DFT results

| crystal | case | method | remark | Ta 4f7/2 binding energy (referenced to the Fermi level, calibrated to one measured line) [eV] |
|---|---|---|---|---|
| clean (100) facet of the cubic polymorph of TaN (distorted structure) | surface Ta atom (bonded to 5 N, and to Si of the adsorbate; 0.6 Å below the adsorbate-free surface's top heavy atom) beside reacted SiMe3(NHSiMe3) (split into C3H10NSi (on Ta) and C3H9Si (on Ta)), surface coverage 0.65 nm⁻² | PBEsol ΔSCF on r2SCAN+rVV10 geometries | its lab check passed, but had no case like this; the thin slab distorts; the surface is metastable, as it has a lower form; the slab is probably too thin, so it may be 0.4 eV off; its calibration, in a metal, may not carry over; other products may be lower | 23.47 |